DFT results

compound & symmetry & system & theory & remark & Voronoi spin population of the atom [electrons] \\
\hline
diamond cubic Si & Fd-3m & Au on Si's site next to B on Si's site, charge 0, spin 1, about C1 symmetry, nucleus: Si with 3 Si at 2.34 to 2.37 Å and 1 Au at 2.49 Å, 4.07 Å from the atom with the most spin & PBEsol on HSE06 geometries & the ground state is unsure & 0.196 \\